Calculated properties

Within ωB97X-D3(BJ), an intermediate of the gas-phase ligand exchange Sc(Me-amd)3 + BH3 → ScH(Me-amd)2 + BH2N(C(CH3)(NCH3))(CH3) (singlet, with both the old and the new bonds; Me-amd: N,N'-dimethylacetamidinate) is found to have a Sc-N bond length (bond that breaks during the reaction) of 2.20 Å, a Mayer bond order for the scandium–nitrogen bond that undergoes cleavage in the reaction of 0.43, a B-H bond length (bond that breaks during the reaction) of 1.25 Å, a Mayer bond order for the boron–hydrogen bond that undergoes cleavage in the reaction of 0.75, a Sc-H bond distance (bond that forms during the reaction) of 2.11 Å and a MBO of the Sc–H bond that forms in the reaction of 0.22.